First-principles data

Task: estimate the rev-vdW-DF2 result for the band of the symmetric C-H stretch of CH3 bonded to Al (2 modes per cell) at the reacting site after the step O-SiMe3* + AlMe3 → O-AlMe2* + SiMe4 (earlier: SiMe3(NMe2) binds at O-H and loses NMe2 as HNMe2) on SiO2(101) (α-cristobalite, 4.9 single silanols/nm²) (1.6 nm² per periodic cell) (remark: the product may have lower forms).
Answer: d_avg of the bonds involved in the stretching mode 1.106 Å

Task: estimate the PBEsol result for the band of the antisymmetric Ru-C stretch of CH bonded to two C and Ru (mixed with the skeletal bend at CH bonded to two C and Ru; 2 modes per cell) at the reacting site after the step RuCp2 → Ru(C5H5)* + C5H5* on pristine Ir(111) slab (1.0 nm² per periodic cell) (remark: the product may have lower forms).
Answer: d_avg of the bonds involved in the stretching mode 2.218 Å

Task: estimate the PBEsol result for the band of the antisymmetric Si-N stretch of NH2 bonded to two Si (mixed with the bend of NH bonded to two Si; 2 modes per cell) at the reacting site after the step N-MoF5* + N2H4 → N-MoF4(NHNH2)* + HF (earlier: MoF6 binds at N-H and loses F as HF; one surface proton had also moved) on β-Si3N4(0001) covered with NH2 (6.0 nm⁻²) and NH (6.0 nm⁻²) (1.5 nm² per periodic cell) (remark: the product may have lower forms).
Answer: d_avg of the bonds involved in the stretching mode 1.821 Å

Task: estimate the r2SCAN+rVV10 result for the band of the antisymmetric Al-C stretch of CH3 bonded to Al (mixed with the skeletal bend at Al bonded to two C and two O; one mode per cell) at the reacting site after the step O-H* + AlMe3 → O-AlMe2* + CH4 on amorphous InGaZnO4 with 6.9 OH per nm² (1.2 nm² cell) (remark: one small patch, and a learned potential made the glass; the product may have lower forms).
Answer: d_avg of the bonds involved in the stretching mode 1.967 Å, axial component of the bond's Cartesian interatomic force constant 11.5 eV/Å² and proportion of the band due to the named motion 64 %

Q: What does r2SCAN+rVV10 give for the band of the antisymmetric C-H stretch of CH3 bonded to N (the higher in wavenumber of 2 such; 4 modes per cell) at the reacting site after the step O-H* + Hf(NMe2)4 → O-Hf(NMe2)3* + HNMe2 on 4H-SiC(0001), with one OH on each top Si atom (1.0 nm² cell) (remark: an idealized termination; the product may have lower forms)?
A: The d_avg of the bonds involved in the stretching mode is 1.093 Å and the axial component of the bond's Cartesian interatomic force constant is 29.6 eV/Å².

Q: What does r2SCAN+rVV10 give for the band of the C-F stretch of CF bonded to C and two F (one mode per cell) at the reacting site after the step OH* + CF3COOH → O2CCF3* + H2O on hydroxylated monoclinic HfO2(-111), with 2.3 terminal OH and 2.3 bridging OH per nm² (1.3 nm² cell) (remark: the product may have lower forms)?
A: The d_avg of the bonds involved in the stretching mode is 1.337 Å, the axial component of the bond's Cartesian interatomic force constant is 25.5 eV/Å² and the proportion of the band due to the named motion is 68 %.

Q: What does PBEsol give for the band of the antisymmetric W-F stretch of F bonded to Ru and W (the higher in wavenumber of 2 such; one mode per cell) at the reacting site after the step WF6 → WF5* + F* on pristine Ru(0001) slab (1.0 nm² per periodic cell) (remark: the product may have lower forms)?
A: The d_avg of the bonds involved in the stretching mode is 1.983 Å.

Q: What does PBEsol give for the band of the Si-Si stretch of SiH2 bonded to C and Si (mixed with the motion of the slab's own bonds; one mode per cell) at the reacting site after the step SiH3CH3(g) → SiH2CH3* + H* (at the two atoms of one dimer (bare Si and bare Si)) on clean Si0.25Ge0.75(001) (2 × 1) (2.5 nm² per periodic cell) (remark: the product may have lower forms)?
A: The d_avg of the bonds involved in the stretching mode is 2.344 Å.